DFT results

Crystal; Symmetry; Method; Remark; Result
Zr3C2N; P-3m1; r²SCAN; metallic, and in good metals electrons carry most of the heat; "electronic heat conductivity λe at 300 K by the Wiedemann–Franz–Lorenz law 60 W/(m·K); bulk/shear modulus ratio 1.32; compressional wave velocity 8.45 km s⁻¹; transverse wave speed cT 5.18 km s⁻¹; Debye velocity 5.72 km s⁻¹; Debye characteristic temperature 729 K; minimum lattice thermal conductivity κ_min 1.9 W/(m·K)"
SrPb2MnCl8; P2/m; HSE06; -; maximum absolute site-projected moment within Mn spheres 4.51 μB
V2OF4; C2/c; r²SCAN+U; -; formation energy from the elements -2.98 eV per atom
Na2YCl5; Cmcm; r²SCAN+rVV10; -; "mean net atomic charge of Na from Bader analysis 0.89 e; mean net atomic charge of Y from Bader analysis 2.19 e; mean net atomic charge of Cl from Bader analysis -0.79 e"
SrBi2Mo4O16; C2/c; r²SCAN; -; "bulk/shear modulus ratio 1.83; compressional wave velocity 3.78 km s⁻¹; transverse wave speed cT 2.12 km s⁻¹; Debye velocity 2.36 km s⁻¹; Debye characteristic temperature 292 K; minimum lattice thermal conductivity κ_min 0.77 W/(m·K)"
bismuth(III) sulfate; P21/c; r²SCAN shifted to the HSE06 gap + SOC; -; "static refractive index n(0) 1.80; ε_inf 3.24; n(589 nm) 1.84; double refraction at long wavelengths 0.020; birefringence at a wavelength of 589 nm 0.024; constringence 28"
Sc2MnIn; P4/mmm; r²SCAN; -; "reflection dip wavelength λ_dip 460 nm; reflectivity at the dip wavelength 42 %"
CePu2O4; Fd-3m; r²SCAN+U; -; "N_5d(EF) of Ce in states/(eV·Ce atom) 0.28; N_4f(EF) of Ce in states/(eV·Ce atom) 0.44; N_6d(EF) of Pu in states/(eV·Pu atom) 0.33; N_5f(EF) of Pu in states/(eV·Pu atom) 0.85; N_2p(EF) of O in states/(eV·O atom) 0.023"
SrMg2AuGa; I4mm; r²SCAN; -; ρ × λ (worst axis) 12.5 ×10⁻¹⁶ Ω m²
Cs2LiAcBr6; P21/c; r²SCAN+rVV10; -; "Bader volume averaged over Cs sites 40.8 Å^3; Bader volume averaged over Li sites 3.9 Å^3; Bader volume averaged over Ac sites 24.7 Å^3; Bader volume averaged over Br sites 42.4 Å^3"
Ba2HgS5; Pnma; r²SCAN+rVV10; -; "hole effective mass along b 2.6 m0; hole effective mass along the a axis 4.5 m0; c-axis hole effective mass 5.1 m0"
Ba3Au4Sb2; C2/m; r²SCAN+rVV10; -; formation energy from the elements -0.92 eV per atom
Pb2InNpBr8; P2/m; r²SCAN+rVV10; -; "hole effective mass along b 0.93 m0; hole band mass in a direction inclined at 19° to [100] 27 m0"
FeCrO2Br2; Pmm2; r²SCAN+U+rVV10; -; "Fe-site Vzz -3.12 ×10²¹ V/m²; Fe-site field-gradient asymmetry parameter 0.64; Cr-site Vzz -4.07 ×10²¹ V/m²; Cr-site field-gradient asymmetry parameter 0.15; magnitude of the Cr quadrupole coupling constant 14.8 MHz; position of the highest-frequency peak in the chromium NQR spectrum 7.41 MHz"
Cs3Cr2I9; P63/mmc; r²SCAN+U+rVV10; -; "density of states effective mass for electrons 2.3 m0; effective density of states for electrons at T = 300 K 8.7e+19 cm⁻³; separation between the lowest conduction band and the next one of the same spin 0.00 eV; effective mass of holes 1.8 m0; valence band DOS mass 1.6 m0; effective density of states in the valence band at 300 K 5.2e+19 cm⁻³"
Cs2PdICl3; Amm2; r²SCAN+rVV10; -; "Bader volume averaged over Cs sites 37.7 Å^3; Bader volume averaged over Pd sites 24.8 Å^3; Bader volume averaged over I sites 49.9 Å^3; Bader volume averaged over Cl sites 32.1 Å^3"
Cs2RbVO4; P21/m; r²SCAN; -; formation energy from the elements -2.35 eV per atom
SrPd2F8; C2/m; r²SCAN; -; "Bader volume averaged over Sr sites 17.8 Å^3; Bader volume averaged over Pd sites 12.5 Å^3; Bader volume averaged over F sites 15.4 Å^3"
Ce2Re3Si5; P4/mnc; r²SCAN; -; N(EF) with SOC 0.74 per eV per atom
Ba8Ta7O24; P3m1; r²SCAN; -; "elastic stiffness C11 238 GPa; elastic stiffness C12 87.5 GPa; elastic stiffness C13 78.7 GPa; elastic stiffness C33 209 GPa; elastic stiffness C44 47.6 GPa; elastic stiffness C14 -0.6 GPa"
V2MoTe6; C2/m; r²SCAN; -; average spin moment ms per V site including the moments it induces 0.77 μB
ZrVFe; Imma; r²SCAN; -; "G-modulus 64.6 GPa; tensile modulus 165 GPa; Poisson ratio (ν) 0.27; crystallographic density Dx 6.94 g/cc; bulk modulus (K) 121 GPa; universal anisotropy factor AU 0.22"
Lu2HgO4; C2/m; r²SCAN; -; V/N 14.0 Å³ per atom
Ba2SrI6; P-62m; r²SCAN shifted to the HSE06 gap + SOC; -; "static refractive index n(0) 2.07; ε_inf 4.29; n(589 nm) 2.14; double refraction at long wavelengths 0.035; birefringence at a wavelength of 589 nm 0.041; constringence 21"